DFT results

compound	case	functional	remark	result
polar orthorhombic ZrO₂ (space group 29) with a cation-site Ti fraction of 6.25%	on a (001) polar-phase template at +2% epitaxial strain, in its own energetically favored orientation, one Zr₃₀Ti₂O₆₄ quasirandom configuration	r²SCAN+rVV10	-	volume per cation site 34.45 Å³; mean in-plane stress (positive if tensile) 5.1 GPa
Al₀.₇₅Sc₀.₂₅N (wurtzite), Y content 8.33% of cation sites	(0001) film with εxx = εyy = +2% in the film plane, one Al₃₂Sc₁₂Y₄N₄₈ SQS supercell, all dipoles reversed together via the layered hexagonal structure	r²SCAN+rVV10	-	volume per cation site (at the transition state) 21.72 Å³; c/a ratio (at the transition state) 1.335; theoretical band gap (at the transition state) 1.8 eV
Ce-doped t-HfO₂ (P42/nmc, 6.25% Ce on cation sites)	on a (111) polar-phase template at +1% epitaxial strain, in its own energetically favored orientation, one Hf₃₀Ce₂O₆₄ quasirandom configuration	r²SCAN+rVV10	the tetragonal cell is distorted, and is tetragonal only on average; the atoms moved further after the cell was relaxed, which leaves some stress	volume per cation site 33.82 Å³; mean in-plane stress (positive if tensile) 0.4 GPa
Sc-doped zinc-blende GaN (8.33% of cations replaced)	zero stress, one Ga₄₄Sc₄N₄₈ special quasirandom structure (SQS)	r²SCAN+rVV10	-	volume per cation site 23.10 Å³